compound	symmetry	theory	result
InSiTe3	#162	r²SCAN+rVV10	In 5s orbital occupancy per atom 1.1; band center ε_5s − E_VBM of occupied In states -5.58 eV; In 5p orbital occupancy per atom 1.8; Si 3p orbital occupancy per atom 2.6; Te 5s orbital occupancy per atom 1.8; band center ε_5s − E_VBM of occupied Te states -10.71 eV
HfCs2I4Br2	#12	r²SCAN+rVV10	Cs 5p orbital occupancy per atom 6.0; band center ε_5p − E_VBM of occupied Cs states -7.30 eV; Hf 5d orbital occupancy per atom 2.6; I 5p orbital occupancy per atom 5.4; band center ε_5p − E_VBM of occupied I states -1.28 eV; Br 4p orbital occupancy per atom 5.4
Tl3EuSr2	#123	DFT-r2SCAN	Eu 5d orbital occupancy per atom 1.5; DOS-weighted average of E − EF over occupied Eu 5d states -2.74 eV; Eu 4f orbital occupancy per atom 6.9; DOS-weighted average of E − EF over occupied Eu 4f states -0.43 eV; Tl 6s orbital occupancy per atom 1.6; DOS-weighted average of E − EF over occupied Tl 6s states -6.56 eV
Ga2SrGe	#62	DFT-r2SCAN	Ga 4s orbital occupancy per atom 1.2; DOS-weighted average of E − EF over occupied Ga 4s states -6.60 eV; Ga 4p orbital occupancy per atom 2.4; DOS-weighted average of E − EF over occupied Ga 4p states -3.30 eV; Ge 4s orbital occupancy per atom 1.4; DOS-weighted average of E − EF over occupied Ge 4s states -8.58 eV
In5PtY3	#189	DFT-r2SCAN	In 5p orbital occupancy per atom 2.3; DOS-weighted average of E − EF over occupied In 5p states -2.89 eV
KCaNb2O6F	Imma	DFT-r2SCAN	F 2p orbital occupancy per atom 5.8; band center ε_2p − E_VBM of occupied F states -3.42 eV
MnV2Te6	C2/m	r²SCAN+rVV10	Te 5p orbital occupancy per atom 4.3; DOS-weighted average of E − EF over occupied Te 5p states -2.86 eV
PtErSi	#62	DFT-r2SCAN	Er 5d orbital occupancy per atom 2.2; DOS-weighted average of E − EF over occupied Er 5d states -3.12 eV; Pt 5d orbital occupancy per atom 8.9; DOS-weighted average of E − EF over occupied Pt 5d states -4.11 eV; Si 3p orbital occupancy per atom 3.0; DOS-weighted average of E − EF over occupied Si 3p states -3.49 eV
SnNi4Sr2As3	#115	DFT-r2SCAN	As 4s orbital occupancy per atom 1.7; DOS-weighted average of E − EF over occupied As 4s states -11.58 eV; As 4p orbital occupancy per atom 4.1; DOS-weighted average of E − EF over occupied As 4p states -3.82 eV
YAcCu2Ge2	P-3m1	DFT-r2SCAN	Y 4d orbital occupancy per atom 2.0; DOS-weighted average of E − EF over occupied Y 4d states -2.80 eV; Ac 6d orbital occupancy per atom 2.1; DOS-weighted average of E − EF over occupied Ac 6d states -2.93 eV; Ac 5f orbital occupancy per atom 0.4; DOS-weighted average of E − EF over occupied Ac 5f states -3.00 eV
Cu2MnInS4	I-42m	DFT-r2SCAN	In 5p orbital occupancy per atom 1.6; S 3p orbital occupancy per atom 4.9; DOS-weighted average of E − EF over occupied S 3p states -3.64 eV
GaCoFe3	#8	DFT-r2SCAN	Ga 4p orbital occupancy per atom 2.8; DOS-weighted average of E − EF over occupied Ga 4p states -4.03 eV